compound; space group; method; electron-phonon coupling λ
Ti2AsTe2; No. 166; linear response in PBEsol; 0.31